First-principles data

According to r²SCAN, TaTi2MoP4 in Pmm2 has a net spin moment of 0.1 μ_B/atom.
At the GGA-PBEsol level, LaRhP in P-6m2 shows an incompressibility of 125 GPa.